- ScZrPtPd, (110)-oriented film, approx. thickness 9 Å, Ag instead of the outermost Pd: rVV10 N(E) within ~0.2 eV of E_F 0.957 states/eV per atom
- ScV2B6 [P6/mmm], (10-10) surface, 9.1 Å film: r2SCAN+D3(BJ)-ATM N(E) within ~0.2 eV of E_F 0.324 states/eV per atom
- Mg₃Ga(11-20) [No. 187], 7.9 Å thick film: OFR2 (remark: doubtful) N(E) within ~0.2 eV of E_F 0.379 states/eV per atom
- TaMn₅Al₄(101) [No. 123], 11.7 Å thick film: GGA-PBEsol N(E) within ~0.2 eV of E_F 0.862 states/eV per atom, DOS spin polarization near E_F -61.32 %, maximum local spin moment 3.600 Bohr magnetons
- SbNbSe₄ [No. 12], 2D sheet, 1-layer slab: r2SCAN+D3(BJ) (remark: doubtful: the cells may differ in a second way, such as a distortion that only some of them made, so their differences needn't come from the stated change) N(E) within ~0.2 eV of E_F 0.182 states/eV per atom
- CaAuInGa(010) [No. 36], 5.3 Å thick film: GGA-PBEsol N(E) within ~0.2 eV of E_F 0.669 states/eV per atom
- Sr₂Pt₃Zn₆(10-10) [No. 189], 20.0 Å thick film: HSE06 N(E) within ~0.2 eV of E_F 0.315 states/eV per atom
- Cu₃Si(111) [No. 221], 6.2 Å thick film: GGA-PBEsol N(E) within ~0.2 eV of E_F 0.386 states/eV per atom
- LaRhNiSi₂(100) [No. 129], 6.1 Å thick film: TASK N(E) within ~0.2 eV of E_F 0.787 states/eV per atom
- MgNbPt2 [P4/mmm], (110) surface, 8.1 Å film: r2SCAN+SOC N(E) within ~0.2 eV of E_F 0.702 states/eV per atom
- MgHf₂Ni₂ [No. 127]: vdW-DF-cx N(E) within ~0.2 eV of E_F 0.688 states/eV per atom
- MgScZr [No. 107]: EV93 N(E) within ~0.2 eV of E_F 0.850 states/eV per atom, Fermi velocity averaged over the Fermi surface 2.501 10⁵ m/s
- Bi₃S₄ [No. 166], 2D sheet, layer count 2: OFR2 N(E) within ~0.2 eV of E_F 0.324 states/eV per atom
- ZrRhGa [No. 189]: vdW-DF2 N(E) within ~0.2 eV of E_F 0.609 states/eV per atom
- YScZnIn(110) [No. 216], 5.0 Å thick film: LDA N(E) within ~0.2 eV of E_F 1.582 states/eV per atom
- ScTaRuFe(110) [No. 216], 8.7 Å thick film: LDA N(E) within ~0.2 eV of E_F 0.868 states/eV per atom
- Hf₆ZnSn₂(10-10) [No. 189], 6.6 Å thick film: HSE06 N(E) within ~0.2 eV of E_F 0.963 states/eV per atom
- La₂CoNiO₆ [No. 148]: vdW-DF-cx N(E) within ~0.2 eV of E_F 0.685 states/eV per atom, maximum local spin moment 1.054 Bohr magnetons
- TaCu₂Zn₃(110) [No. 123], 4.0 Å thick film: r²SCAN (remark: doubtful) N(E) within ~0.2 eV of E_F 0.432 states/eV per atom
- Ag₃Cu [No. 129]: GGA-PBEsol N(E) within ~0.2 eV of E_F 0.281 states/eV per atom, modulus of rigidity (Hill average) 37.44 GPa, Hill-averaged Young's modulus 102.3 GPa, elastic constant C11 184.2 GPa, elastic constant C12 84.03 GPa, elastic constant C13 116.9 GPa
- MgZr₂N₃(001) [No. 62], 14.3 Å thick film: r²SCAN N(E) within ~0.2 eV of E_F 0.215 states/eV per atom
- LaRhP(110) [No. 109], 7.2 Å thick film: r2SCAN+SOC N(E) within ~0.2 eV of E_F 0.451 states/eV per atom
- WIr₂In(110) [No. 123], 8.1 Å thick film: HSE06 (remark: doubtful) N(E) within ~0.2 eV of E_F 0.526 states/eV per atom
- La₄In₃(10-10) [No. 148], 8.4 Å thick film: BEEF-vdW N(E) within ~0.2 eV of E_F 1.113 states/eV per atom
- FeCo₄Pt₅(110) [No. 47], 6.5 Å thick film: GGA-PBEsol N(E) within ~0.2 eV of E_F 1.072 states/eV per atom, DOS spin polarization near E_F -59.26 %, maximum local spin moment 3.056 Bohr magnetons
- NiCuZnAl(110) [No. 216], 6.1 Å thick film: r²SCAN N(E) within ~0.2 eV of E_F 0.402 states/eV per atom
- CrFe3Ir4 [I4/mmm], (100) surface, 9.3 Å film: GGA-PBEsol (remark: doubtful) N(E) within ~0.2 eV of E_F 1.146 states/eV per atom, DOS spin polarization near E_F -4.37 %, maximum local spin moment 2.706 Bohr magnetons
- Ru5Ni [R32], (10-10) surface, 4.0 Å film: HSE06 N(E) within ~0.2 eV of E_F 0.720 states/eV per atom
- Nb₃WC₄ [No. 166]: GGA-PBEsol N(E) within ~0.2 eV of E_F 0.362 states/eV per atom
- LaPtPdIn(10-10) [No. 186], 4.0 Å thick film: r²SCAN N(E) within ~0.2 eV of E_F 0.704 states/eV per atom
- MgRh₄Se₈(001) [No. 216], 15.6 Å thick film: GGA-PBEsol N(E) within ~0.2 eV of E_F 0.582 states/eV per atom
- FeCo₂B, (010)-oriented film, approx. thickness 10 Å, Ni instead of the outermost Co: r²SCAN N(E) within ~0.2 eV of E_F 0.620 states/eV per atom, DOS spin polarization near E_F -52.62 %, maximum local spin moment 2.826 Bohr magnetons